crystal, system, theory, remark, result
a-GaZnO (Ga:Zn = 1:5), "Zn atom (bonded to 4 O; 2.99 Å from the defect) at interstitial H (charge -1; as H on metal; nearest metals Zn at 1.6 Å, Zn at 1.7 Å, Zn at 2.4 Å, Zn at 2.4 Å and Zn at 3.0 Å)", HSE06 on r²SCAN geometries, such values missed their lab check; a learned potential made the glass; usually not the lowest form at this charge, ⁶⁷Zn quadrupolar coupling constant C_Q 27.9 MHz
a-InGaZnO4 at a low density of 5.53 g/cm³, "Zn atom (bonded to 5 O; 2.88 Å from the defect) at two interstitial H from a split H2 (charge 0; as one H on metal and a hydroxyl; the metals nearest to either H are Zn at 1.6 Å, Ga at 2.4 Å, Zn at 2.5 Å, Ga at 2.6 Å and Zn at 2.7 Å)", HSE06 on r²SCAN geometries, "such values missed their lab check; a learned potential made the glass; the sign means little, as η is near 1", ⁶⁷Zn quadrupolar coupling constant C_Q 17.8 MHz
amorphous Ga-Zn oxide (Ga:Zn = 1:1), "Zn atom (bonded to 4 O at 1.93 to 2.03 Å), defect-free, quenched sample 8", HSE06 on r²SCAN geometries, such values missed their lab check; a learned potential made the glass, ⁶⁷Zn quadrupolar coupling constant C_Q 22.3 MHz
a-GaZnO (Ga:Zn = 1:2), "Zn atom (bonded to 4 O at 1.92 to 2.05 Å) (the higher in coupling of 2 such), defect-free, quenched sample 5", r2SCAN meta-GGA, such values missed their lab check; a learned potential made the glass, ⁶⁷Zn quadrupolar coupling constant C_Q 18.6 MHz; EFG tensor asymmetry 0.12
a-GaZnO (Ga:Zn = 2:1), "Zn atom (bonded to 4 O; 3.51 Å from the defect) at an O vacancy holding two H (charge +2; as one H on metal and a hydroxyl; the missing O was bonded to 2 Ga and 2 Zn; nearest metals Ga at 1.7 Å, Ga at 2.3 Å, Zn at 2.4 Å, Zn at 2.5 Å and Ga at 3.5 Å)", HSE06 on r²SCAN geometries, such values missed their lab check; a learned potential made the glass, ⁶⁷Zn quadrupolar coupling constant C_Q -12.4 MHz
a-InZnO (In:Zn = 1:5), "Zn atom (bonded to 3 O; to 4 O without the defect; 3.11 Å from the defect) at an O vacancy holding one H (charge +1; as H on metal; the missing O was bonded to 1 In and 3 Zn; nearest metals In at 2.0 Å, Zn at 2.1 Å, Zn at 2.3 Å, Zn at 3.1 Å and Zn at 3.2 Å)", r2SCAN meta-GGA, such values missed their lab check; a learned potential made the glass, ⁶⁷Zn quadrupolar coupling constant C_Q 54.7 MHz; EFG tensor asymmetry 0.31
amorphous In-Ga-Zn-O (In:Ga:Zn = 5:1:3), "Zn atom (bonded to 5 O; to 4 O without the defect; 3.78 Å from the defect) at an O vacancy holding two H (charge 0; as two H on metals; the missing O was bonded to 2 In and 2 Zn; nearest metals In at 2.1 Å, Zn at 2.3 Å, In at 2.4 Å, Zn at 2.6 Å and Zn at 3.7 Å)", r2SCAN meta-GGA, such values missed their lab check; a learned potential made the glass, ⁶⁷Zn quadrupolar coupling constant C_Q -16.9 MHz; EFG tensor asymmetry 0.85
amorphous In-Ga-Zn oxide (In:Ga:Zn = 3:2:1), "Zn atom (bonded to 4 O at 1.98 to 2.07 Å), defect-free, quenched sample 8", HSE06 on r²SCAN geometries, such values missed their lab check; a learned potential made the glass, ⁶⁷Zn quadrupolar coupling constant C_Q 19.7 MHz
amorphous In-Ga-Zn-O (In:Ga:Zn = 1:3:2), "Zn atom (bonded to 4 O at 1.99 to 2.14 Å), defect-free, quenched sample 8", HSE06 on r²SCAN geometries, such values missed their lab check; a learned potential made the glass, ⁶⁷Zn quadrupolar coupling constant C_Q 14.7 MHz
amorphous In-Ga-Zn oxide (In:Ga:Zn = 4:1:1), "Zn atom (bonded to 4 O at 1.97 to 2.08 Å), defect-free, quenched sample 5", r2SCAN meta-GGA, such values missed their lab check; a learned potential made the glass, ⁶⁷Zn quadrupolar coupling constant C_Q -13.6 MHz; EFG tensor asymmetry 0.70
amorphous In-Zn oxide (In:Zn = 1:1), "Zn atom (neighbours O at 1.87, 1.93 and 2.15 Å; H at 1.54 Å; nearest metal Zn at 2.83 Å; 1.54 Å from the defect) at an O vacancy with one H 3.6 Å away (charge -1; as H on metal; the missing O was bonded to 1 In and 3 Zn; the metals nearest to the vacant site are In at 2.0 Å, Zn at 2.1 Å, In at 2.4 Å, In at 2.6 Å and Zn at 3.1 Å)", LAK on r²SCAN geometries, "such values missed their lab check; a learned potential made the glass; it may ionize in a larger cell; metals trap two of the electrons, and in HSE06 such forms are almost never as stable as charge +1", ⁶⁷Zn quadrupolar coupling constant C_Q 37.2 MHz; EFG tensor asymmetry 0.59
amorphous In-Ga-Zn-O (In:Ga:Zn = 3:1:1), "Zn atom (neighbours O at 2.00, 2.02, 2.05 and 2.11 Å; H at 1.72 Å; nearest metal In at 2.81 Å; 1.72 Å from the defect) at interstitial H (charge -1; as H on metal; nearest metals Zn at 1.7 Å, In at 1.8 Å, Zn at 2.8 Å, Ga at 3.1 Å and In at 3.2 Å)", HSE06 on r²SCAN geometries, "such values missed their lab check; a learned potential made the glass; usually not the lowest form at this charge; the sign means little, as η is near 1", ⁶⁷Zn quadrupolar coupling constant C_Q -9.7 MHz; EFG tensor asymmetry 0.98
a-InZnO (In:Zn = 2:1), "Zn atom (bonded to 4 O; 2.43 Å from the defect) at an O vacancy holding two H (charge +2; as one H on metal and a hydroxyl; the missing O was bonded to 4 In; nearest metals In at 2.1 Å, In at 2.3 Å, In at 2.3 Å, In at 2.7 Å and Zn at 3.7 Å)", HSE06 on r²SCAN geometries, such values missed their lab check; a learned potential made the glass, ⁶⁷Zn quadrupolar coupling constant C_Q -18.0 MHz
amorphous In-Ga-Zn-O (In:Ga:Zn = 2:1:3), "Zn atom (bonded to 4 O at 1.94 to 2.04 Å), defect-free, quenched sample 5", r2SCAN meta-GGA, such values missed their lab check; a learned potential made the glass, ⁶⁷Zn quadrupolar coupling constant C_Q 19.7 MHz; EFG tensor asymmetry 0.76
amorphous In-Ga-Zn-O (In:Ga:Zn = 1:1:4), "Zn atom (bonded to 4 O; 3.55 Å from the defect) at an O vacancy (charge +2; the missing O was bonded to 1 In and 3 Zn; nearest metals Zn at 1.8 Å, Zn at 2.0 Å, Zn at 2.2 Å, In at 2.4 Å and Ga at 3.5 Å)", LAK on r²SCAN geometries, such values missed their lab check; a learned potential made the glass, ⁶⁷Zn quadrupolar coupling constant C_Q 17.5 MHz
amorphous In-Ga-Zn-O (In:Ga:Zn = 2:1:1), "Zn atom (bonded to 4 O and 1 H; to 5 O without the defect; 1.92 Å from the defect) at an O vacancy holding one H (charge +1; as H on metal; the missing O was bonded to 3 In and 1 Zn; nearest metals In at 2.0 Å, Zn at 2.0 Å, In at 2.3 Å, In at 2.4 Å and Ga at 3.2 Å)", LAK on r²SCAN geometries, such values missed their lab check; a learned potential made the glass, ⁶⁷Zn quadrupolar coupling constant C_Q 35.5 MHz
a-InZnO (In:Zn = 1:2), "Zn atom (bonded to 4 O; 3.55 Å from the defect) at an O vacancy holding one H (charge -1; as H on metal; the missing O was bonded to 2 In and 2 Zn; nearest metals In at 1.9 Å, Zn at 2.1 Å, Zn at 2.1 Å, In at 2.2 Å and Zn at 3.5 Å)", LAK on r²SCAN geometries, "such values missed their lab check; a learned potential made the glass; it may ionize in a larger cell; metals trap two of the electrons, and in HSE06 such forms are almost never as stable as charge +1", ⁶⁷Zn quadrupolar coupling constant C_Q 21.5 MHz
a-GaZnO (Ga:Zn = 5:1), "Zn atom (bonded to 4 O; 3.54 Å from the defect) at an O vacancy with one H 2.1 Å away (charge -1; as H on metal; the missing O was bonded to 3 Ga; the metals nearest to the vacant site are Ga at 1.5 Å, Ga at 1.7 Å, Ga at 2.5 Å, Ga at 3.5 Å and Zn at 3.5 Å)", HSE06 on r²SCAN geometries, "such values missed their lab check; a learned potential made the glass; metals trap two of the electrons; the sign means little, as η is near 1", ⁶⁷Zn quadrupolar coupling constant C_Q -21.2 MHz
amorphous In-Ga-Zn oxide (In:Ga:Zn = 1:1:2), "Zn atom (neighbours O at 1.88, 1.89 and 1.95 Å; nearest metal Ga at 2.95 Å; 2.3 Å from the defect) at an O vacancy (charge +2; the missing O was bonded to 1 Ga and 3 Zn; nearest metals Zn at 2.2 Å, Zn at 2.3 Å, Zn at 2.3 Å, Ga at 2.7 Å and Zn at 3.2 Å)", r2SCAN meta-GGA, such values missed their lab check; a learned potential made the glass, ⁶⁷Zn quadrupolar coupling constant C_Q 53.4 MHz; EFG tensor asymmetry 0.17
amorphous In-Ga-Zn-O (In:Ga:Zn = 1:3:6), "Zn atom (bonded to 4 O at 1.93 to 2.02 Å) (the lower in coupling of 2 such), defect-free, quenched sample 7", r2SCAN meta-GGA, such values missed their lab check; a learned potential made the glass, ⁶⁷Zn quadrupolar coupling constant C_Q 10.2 MHz; EFG tensor asymmetry 0.64
amorphous In-Ga-Zn-O (In:Ga:Zn = 2:1:2), "Zn atom (bonded to 5 O; to 4 O without the defect; 2.71 Å from the defect) at an O vacancy holding one H (charge -1; as H on metal; the missing O was bonded to 2 In and 2 Zn; nearest metals In at 2.0 Å, Zn at 2.0 Å, In at 2.1 Å, Zn at 2.3 Å and Ga at 3.4 Å)", LAK on r²SCAN geometries, "such values missed their lab check; a learned potential made the glass; it may ionize in a larger cell; metals trap two of the electrons, and in HSE06 such forms are almost never as stable as charge +1", ⁶⁷Zn quadrupolar coupling constant C_Q 11.8 MHz
amorphous In-Ga-Zn-O (In:Ga:Zn = 5:1:6), "Zn atom (bonded to 3 O; to 4 O without the defect; 2.88 Å from the defect) at an O vacancy (charge +2; the missing O was bonded to 1 In and 3 Zn; nearest metals Zn at 2.2 Å, In at 2.3 Å, Zn at 2.3 Å, Zn at 2.9 Å and Zn at 3.7 Å)", HSE06 on r²SCAN geometries, such values missed their lab check; a learned potential made the glass; includes a lasting rearrangement of the glass, ⁶⁷Zn quadrupolar coupling constant C_Q 56.1 MHz
a-InZnO (In:Zn = 5:1), "Zn atom (bonded to 4 O; 2.46 Å from the defect) at interstitial H (charge +1; as a hydroxyl; nearest metals Zn at 2.5 Å, Zn at 2.5 Å, In at 2.7 Å, In at 2.7 Å and In at 2.8 Å)", r2SCAN meta-GGA, such values missed their lab check; a learned potential made the glass, ⁶⁷Zn quadrupolar coupling constant C_Q 23.8 MHz; EFG tensor asymmetry 0.71
amorphous In-Ga-Zn oxide (In:Ga:Zn = 1:2:1), "Zn atom (bonded to 4 O at 1.90 to 2.02 Å), defect-free, quenched sample 5", r2SCAN meta-GGA, such values missed their lab check; a learned potential made the glass, ⁶⁷Zn quadrupolar coupling constant C_Q 17.0 MHz; EFG tensor asymmetry 0.31
amorphous In-Ga-Zn oxide (In:Ga:Zn = 2:3:1), "Zn atom (bonded to 4 O; 1.75 Å from the defect) at an O vacancy with one H 4.2 Å away (charge -1; as H on metal; the missing O was bonded to 2 In and 2 Ga; the metals nearest to the vacant site are In at 1.6 Å, Zn at 1.8 Å, Ga at 1.9 Å, Ga at 3.1 Å and Ga at 3.6 Å)", HSE06 on r²SCAN geometries, "such values missed their lab check; a learned potential made the glass; it may ionize in a larger cell; metals trap two of the electrons, and in HSE06 such forms are almost never as stable as charge +1", ⁶⁷Zn quadrupolar coupling constant C_Q -15.6 MHz